alpha-Al2O3 in R-3c, C on Al's site next to C on O's site, in its lowest form at each charge
functional: DD-r²SCAN
remark: not checked against measurements
lowest principal value of the force dipole tensor at defect charge q = -3, Fermi level at the top of the valence band (positive when it dilates the crystal): 6.1 eV
elastic dipole P$_{mid}$ (intermediate eigenvalue, positive for outward expansion of the crystal), charge -3, E$_F$ = VBM: 30.5 eV
largest principal elastic dipole component, q = -3, Fermi level referenced to and set at the VBM (positive sign for lattice dilation): 43.7 eV